gaseous ClOF, name: fluorooxochlorine / binary-encounter-Bethe (BEB) theory on G0W0 levels//ωB97X-D3(BJ) (remark: not checked against measurements) / total EI cross section (12 eV) 0.0825 Å² / total EI cross section (15 eV) 0.369 Å² / total EI cross section (20 eV) 1.25 Å² / total EI cross section (30 eV) 3.02 Å² / total EI cross section (50 eV) 4.85 Å² / total EI cross section (70 eV) 5.53 Å²
Si2H6* → 2 SiH3* step on the Si-terminated NiSi2(111) surface at a precoverage of 7.8 CO per nm², 1.15 nm² of surface per periodic cell / rev-vdW-DF2 (remark: the layer has a lower arrangement that the search missed; counts from the reactant's rearranged layer; the top may be too high, as its layer is in a higher form than the reactant's; the layer is metastable) / d(Si–Si) at the saddle point for the bond being cleaved 2.61 Å / modulus of the imaginary harmonic frequency of the transition structure on a rigid slab 188 cm⁻¹ / net QTAIM charge on the adsorbate in the transition state 0.12 e / ZPVE correction to the forward barrier height -0.02 eV
amorphous InGaZnO4 generated with a cooling rate of 270 K/ps, O atom (of those within 4 Å) whose 1s level changes most at an O vacancy (charge +2) / LAK with a full core hole on r²SCAN geometries (remark: such values missed their lab check; a learned potential made the glass; some sites aren't minima in HSE06; some sites include a lasting rearrangement of the glass) / ⟨E_onset⟩ of the O K edge (mean of 34 sites, σ_abs = 0.25 Mb, broadening 1 eV, aligned to exp. ZnO peak) 531.80 eV / lower end of the range of oxygen K-edge onsets across 34 sites (defined at 0.25 Mb, 1 eV spectral broadening, energy axis calibrated with the measured ZnO peak) 530.06 eV / max E_onset of the O K edge (34 sites, σ_abs = 0.25 Mb, broadening 1 eV, aligned to exp. ZnO peak) 532.66 eV / 1σ scatter of the O K-edge XAS onset over 34 sites 0.69 eV / site-averaged oxygen K-edge X-ray absorption onset for the 4 atoms bound to 2 indium and 1 gallium (taken at 0.25 Mb after 1 eV broadening and calibration to the experimental peak of ZnO) 531.20 eV / site-averaged oxygen K-edge X-ray absorption onset for the 3 atoms bound to 2 indium and 2 zinc (taken at 0.25 Mb after 1 eV broadening and calibration to the experimental peak of ZnO) 531.73 eV
(11-20) face of 4H-SiC, initially bare, after uptake of 3.7 F per square nanometre, reaction F(g) → F(surface), simulation cell with a 1.07 nm² cross-section parallel to the surface / rev-vdW-DF2//r²SCAN+rVV10 (remark: r2SCAN+rVV10 missed its lab check on metals) / cumulative average reaction energy up to this coverage, starting from zero -5.57 eV
AlN(0001) with 3/4 ML of F (1 ML = one per top-layer Al atom), S atom (bonded to 2 H, and to Al of the surface; donating 2 H bonds to F) of intact adsorbed H2S, adsorbate coverage of 1.00 per nm² / PBEsol ΔSCF on r²SCAN+rVV10 geometries (remark: its lab check passed, but had no case like this; the slab has an unscreened polarization field; the slab's own field lowers the top's lines by roughly 0.55 eV against the substrate's; a bond of the surface opens) / E_B(S 2p3/2) (adsorbate-free surface E_vac = 0, calibrated to one experimental line) 170.06 eV
hydroxylated rutile SnO2 (110) surface with terminal and bridging OH densities of 4.7 and 4.7 nm⁻² respectively, reaction O-H* + WF6 → O-WF5* + HF (first ligand exchange), cell cross-section 1.29 nm² parallel to the surface / RPBE//r²SCAN+rVV10 (remark: not checked against measurements; other bonds change too; sensitive to the slab's thickness) / reactant adsorption energy (negative if bound) 0.90 eV
ZnTe (space group F-43m), tensile loading in the [110] direction, uniaxial stress state / r2SCAN / lateral strain ε_lat normal to the plane containing the load axis and [001] at 15% longitudinal tensile strain 0.5 % / lateral strain ε_lat normal to the plane containing the load axis and [001] at 17.5% longitudinal tensile strain 0.5 % / lateral strain ε_lat normal to the plane containing the load axis and [001] at 20% longitudinal tensile strain 0.7 % / lateral strain ε_lat normal to the plane containing the load axis and [001] at 22.5% longitudinal tensile strain 0.9 % / lateral strain ε_lat normal to the plane containing the load axis and [001] at 25% longitudinal tensile strain 1.0 % / lateral strain ε_lat normal to the plane containing the load axis and [001] at 27.5% longitudinal tensile strain 1.0 %
rhombohedral Sb2Te3, Rh-for-Sb substitution, dopant-favourable growth limit, (Δμ_Rh, Δμ_Sb) = (-1.4, -0.27) eV with respect to the elements / r²SCAN+rVV10 with HSE06 band edges (remark: an unsure finite-size correction; not checked against measurements) / defect formation energy at the valence band maximum (q = 0) 0.90 eV / formation energy for E_F in the middle of the band gap 0.90 eV
Si, defect pair of substitutional Zn and substitutional Zn, most stable geometry for each charge state / HSE06 / ΔE_form at ε_vol = -1.5% (hydrostatic), q = -1, E_F at VBM 61 meV / ΔE_form at ε_vol = +1.5% (hydrostatic), q = -1, E_F at VBM -67 meV / ΔE_f at -2% biaxial strain in the (001) plane, lowest-energy defect orientation, q = -1, E_F = E_VBM -113 meV / ΔE_f at +2% biaxial strain in the (001) plane, lowest-energy defect orientation, q = -1, E_F = E_VBM -361 meV / change in defect formation energy at -1% strain under uniaxial stress along [110] for charge state -1, most favorable orientation, Fermi level at the VBM -118 meV / change in defect formation energy at +1% strain under uniaxial stress along [110] for charge state -1, most favorable orientation, Fermi level at the VBM -146 meV
monoclinic As2Se3 (space group P21/c), Sc on As's site, on the 4e site with 3 Se neighbours at a mean 2.42 Å, with the pure elements as reservoirs / HSE06 (remark: a hybrid suits this metal reservoir poorly; not checked against measurements) / formation energy for E_F in the middle of the band gap -3.31 eV / q minimizing the formation energy E_f(q) at E_F = E_g/2 above the VBM 0.00 e / defect formation energy at the valence band maximum (q = +2) -3.84 eV / defect formation energy at the valence band maximum (q = 0) -3.31 eV / defect formation energy at the valence band maximum (q = -1) -1.43 eV
oxidation of the Si-Si linkage in Si(OH)3-SiH2F (a molecular model of silicon) in aqueous media with H2O2 as the oxidant, explicit solvation by 3 extra waters, 1 molar etchant, oxidation in more than one elementary step / r²SCAN-D4/SMD//B3LYP-D4 (remark: this method missed its lab check) / Gibbs free energy of the reactant complex relative to the separated reactants at 25 °C 7.7 kJ/mol / Gibbs energy change on forming the intermediate (bond not yet broken) from the isolated reactants at 25 °C 28.4 kJ/mol / Gibbs energy of the second transition state relative to the separated reactants (2 Si-O bonds form, Si-Si breaks, O-O breaks and H transfer, 25 °C) 29.7 kJ/mol / Gibbs free energy of the product complex relative to the separated reactants at 25 °C -566.4 kJ/mol
Ru (space group Fm-3m), S_Ru at the ISF on the (111) plane, vs. its position in the bulk host / PBEsol on rescaled r²SCAN geometries (VASP) (remark: not checked against measurements; the reference site may not be converged; a lower structure may be missing) / site energy at 1.1 Å from the fault center (hexagonal stacking) 0.445 eV / site energy at 3.2 Å from the fault center (cubic stacking) 0.144 eV / site energy at 5.4 Å from the fault center (cubic stacking) -0.025 eV